| Crystal | Symmetry | System | Method | Remark | Computed band gap [eV] |
|---|---|---|---|---|---|
| Y4RuNi3 | I4/mmm, no. 139 | (001) in-plane biaxial strain of +1.5%, no out-of-plane cell relaxation | HSE06 | - | 0.0 |
| Ir3Si | I4/mcm, no. 140 | (001) in-plane biaxial strain of +4.5%, no out-of-plane cell relaxation | r2SCAN | - | 0.0 |
| ZrCdMg2 | P4/mmm | - | PBEsol | - | 0.0 |
| TlInB2O6 | R-3 | -1% biaxial strain in the (11-20) plane | MS2 | - | 1.9 |
| InAl2P2Sb | Cm, no. 8 | - | HSE06 | - | 1.7 |
| LuNiGa5 | P4/mmm | +1.5% biaxial strain in the (001) plane | HSE06 | - | 0.0 |
| CrTe2 | Pnnm, no. 58 | -0.5% equibiaxial strain in (001) | HSE06 | not the ground state | 0.0 |
| PbCdSe2 | Amm2, no. 38 | - | HSE06 | doubtful: so small a gap may close between the k-points | 0.0 |